Computed values

Task: estimate the DFT (LDA) result for ordered In<sub>0.5</sub>Ga<sub>0.5</sub>YN<sub>2</sub> [Pm].
Answer: electron effective mass m* 0.13 m_e

Task: estimate the r2SCAN+rVV10 result for fluorite titanium dioxide.
Answer: electron effective mass m* 0.81 m_e
Experimentally, TiO2 (anatase, I41/amd) has an electron mass of 1 m_e (smallest effective mass, slightly oxygen-deficient).

Q: What does DFT (PBE) give for LiZnPO4 [Pnma]?
A: The electron effective mass m* is 0.45 m_e.

Q: What does DFT (PBE) give for ordered YGa<sub>0.5</sub>Sc<sub>0.5</sub>N<sub>2</sub> [P3m1] (at 3 gigapascals)?
A: The electron effective mass m* is 0.31 m_e.

Task: estimate the LAK result for ordered SnZr<sub>0.5</sub>Ti<sub>0.5</sub>O<sub>3</sub> [P4mm].
Answer: electron effective mass m* 1.21 m_e

Task: estimate the vdW-DF2 result for ordered WS<sub>1.75</sub>Te<sub>0.25</sub> [Cm].
Answer: electron effective mass m* 0.57 m_e

Q: What does DFT (LDA) give for Pt<sub>3</sub>Cs<sub>2</sub>S<sub>2</sub>Se<sub>2</sub> [Fmm2] (uniaxial [100] strain of -3%) (remark: doubtful)?
A: The electron effective mass m* is 1.01 m_e.

Task: estimate the DFT (PBE) result for ordered Hf<sub>0.25</sub>Ti<sub>0.75</sub>O<sub>2</sub> [Cmmm] (+4.5% (010) biaxial strain) (remark: doubtful).
Answer: electron effective mass m* 1.20 m_e

Q: What does DFT (PBE) give for ordered In<sub>0.5</sub>Al<sub>1.5</sub>BN<sub>3</sub> [P3m1]?
A: The electron effective mass m* is 0.52 m_e.

Q: What does PBE+D3 give for Li<sub>5</sub>SbO<sub>5</sub> [C2/m] (uniaxial [001] strain of +3%)?
A: The electron effective mass m* is 0.54 m_e.

Q: What does mBJ give for ordered ScIn<sub>0.5</sub>Al<sub>0.5</sub>O<sub>3</sub> [R3] (-2% (0001) biaxial strain)?
A: The electron effective mass m* is 2.62 m_e.

Q: What does optB86b-vdW give for ordered AgTa<sub>0.5</sub>Nb<sub>0.5</sub>O<sub>3</sub> [R3]?
A: The electron effective mass m* is 0.61 m_e.

Q: What does DFT (PBE) give for ordered LuIn<sub>0.5</sub>Ga<sub>0.5</sub>O<sub>3</sub> [P-6m2]?
A: The electron effective mass m* is 0.33 m_e.

Task: estimate the PBE+D3(BJ) result for silica [Cc] (at 2 gigapascals).
Answer: electron effective mass m* 0.53 m_e
In experiments on SiO2 (amorphous), the electron mass is 0.5 m_e (film, tunnelling effective mass, thermally grown thin oxide, Fowler-Nordheim tunnelling).

Q: What does DFT (PBEsol) give for ordered NaTa<sub>0.5</sub>Nb<sub>0.5</sub>O<sub>3</sub> [R-3] (remark: doubtful)?
A: The electron effective mass m* is 0.47 m_e.

Q: What does DFT (LDA) give for layered lithium niobite (at 4.5 gigapascals)?
A: The electron effective mass m* is 1.57 m_e.

Task: estimate the DFT (LDA) result for TaAu<sub>3</sub>S<sub>2</sub>Te<sub>2</sub> [Cmm2].
Answer: electron effective mass m* 0.25 m_e

Q: What does DFT (PBE) give for ordered Ca<sub>0.5</sub>Sr<sub>0.5</sub>ZrO<sub>3</sub> [Amm2]?
A: The electron effective mass m* is 0.95 m_e.

Q: What does DFT (LDA) give for TiAlPbLaO<sub>6</sub> [P4<sub>2</sub>/mmc] (remark: doubtful)?
A: The electron effective mass m* is 1.36 m_e.

Q: What does DFT (PBEsol) give for KYTi2O6 [Amm2]?
A: The electron effective mass m* is 1.19 m_e.

Q: What does r2SCAN+D3(BJ) give for In5AlP6 [Cm] (-1.5% uniaxial strain along [001])?
A: The electron effective mass m* is 0.11 m_e.

Task: estimate the PBE+D3(BJ) result for ordered In<sub>0.75</sub>Ga<sub>0.25</sub>Se [P3m1] (under uniaxial strain of +1.5% in the [1-100] direction, other dimensions fixed) (remark: doubtful: the gap is so narrow that the bands may be inverted).
Answer: electron effective mass m* 0.06 m_e

Q: What does DFT (PBE) give for ordered Sc<sub>0.5</sub>In<sub>0.25</sub>Al<sub>0.25</sub>N [Cmmm] (under uniaxial strain of +2% in the [100] direction, other dimensions fixed)?
A: The electron effective mass m* is 0.20 m_e.

Task: estimate the DFT (LDA) result for the zirconium titanium oxide ZrTi<sub>2</sub>O<sub>6</sub> [C2] (+0.75% (100) biaxial strain).
Answer: electron effective mass m* 1.14 m_e

Q: What does DFT (PBEsol) give for CsPbBr3 [Amm2] (-1.2% uniaxial strain along [010])?
A: The electron effective mass m* is 0.22 m_e.

Task: estimate the RPBE result for ZnMgSeTe [P3m1].
Answer: electron effective mass m* 0.12 m_e

Task: estimate the DFT (PBE) result for the lanthanum lutetium aluminum oxide LaLuAl<sub>2</sub>O<sub>6</sub> [R32] (-1.2% (0001) biaxial strain).
Answer: electron effective mass m* 1.54 m_e

Q: What does DFT (LDA) give for ordered Cd<sub>0.4</sub>Mg<sub>0.6</sub>S<sub>0.6</sub>Se<sub>0.4</sub> [R3m]?
A: The electron effective mass m* is 0.16 m_e.

Task: estimate the DFT (PBE) result for a free-standing 2D crystal of ordered W<sub>0.5</sub>Mo<sub>0.5</sub>SSe (ε<sub>biax</sub> = +2.25% in plane).
Answer: electron effective mass m* 0.38 m_e

Q: What does PBEsol+D3(BJ) give for ordered GaP<sub>0.125</sub>As<sub>0.75</sub>Sb<sub>0.125</sub> [Pmm2] (-2% (001) biaxial strain)?
A: The electron effective mass m* is 0.04 m_e.

Task: estimate the DFT (r2SCAN) result for ordered Ge<sub>0.5</sub>Sn<sub>2.5</sub>N<sub>4</sub> [Pm].
Answer: electron effective mass m* 0.13 m_e

Q: What does mBJ give for the magnesium zinc telluride MgZn<sub>2</sub>Te<sub>3</sub> [Imm2] (+1% (001) biaxial strain)?
A: The electron effective mass m* is 0.19 m_e.